DFT results

tetragonal GdLu₂H₃O₃ (I4̄m2)
functional: r²SCAN
formation enthalpy: -2.44 eV per atom

triclinic CdSn₂₃O₃₆ (P1)
functional: rev-vdW-DF2
volume: 17.2 Å³ per atom

FeV2N3 (P-6m2), (0001) surface
functional: r²SCAN
work function φ: 5.91 eV

beta-germanium nitride (P6₃/m)
functional: r²SCAN
formation enthalpy: -0.14 eV per atom
observed: Ge3N4 (phase not stated): formation enthalpy = -15.7 kcal/mol (298 K)

tetragonal ReGe₂ (I4/mmm)
functional: r²SCAN
mean E_vac for a set of vacancies: -2.20 eV

trigonal Ta₈C₇ (P3̄m1)
functional: r²SCAN
volume: 11.7 Å³ per atom

monoclinic ordered Na₀.₇₅Li₀.₂₅PO₃ (C2), element: Na
functional: r²SCAN
binding energy of the most weakly bound Na atom: 5.69 eV
deinsertion voltage for the most easily removed sodium atom: 5.69 V
V(pristine) − V(with one vacancy) for the most weakly bound Na atom: -5.4 Å3
change in net cell magnetisation due to a single neutral Na vacancy: 1 Bohr magnetons
initial Na extraction voltage: 5.69 V

monoclinic zinc antimony nitride (C2/m)
functional: r²SCAN+rVV10
calculated density: 7.64 g/cm^3
ΔE vs. competing phases: 214 meV atom⁻¹
energy of cohesion: 3.27 eV per atom

SrLaAlTiO6 (P4bm)
functional: r²SCAN
shear modulus G: 120 GPa
E: 298 GPa

HfZrAs2 (P-6m2)
functional: r²SCAN
K0: 130 GPa

monoclinic ordered Sn₀.₅Ge₀.₅Te (P2₁/c)
functional: r²SCAN
shear modulus G: 12 GPa
E: 30 GPa

rhombohedral KCoO₂ (R3̄m)
functional: r²SCAN+U+rVV10
calculated density: 4.96 g/cm^3
ΔE vs. competing phases: 45 meV atom⁻¹
observed: KCoO2 (tetragonal, P4/nmm): density = 3.65 g/cm³ (powder, directly measured, not X-ray density)